DFT results

Q: What does r²SCAN give for Ni substituting for Si at the coincidence interface of Pnma NiSi(010) with Ta-terminated WC-type TaN(0001) (1 antisite/1.42 nm², 5:19 surface-cell match, twist angle 7.4°, strain in TaN of 3.5% and -3%) (remark: not checked against measurements; an idealized interface, with no sites tried inside the TaN; the host has moments that may be an artifact; the conductor would break within itself first)?
A: The free-surface segregation energy from a substitutional site in bulk NiSi (negative if bound) (antisite atom on the TaN fracture surface) is -1.02 eV.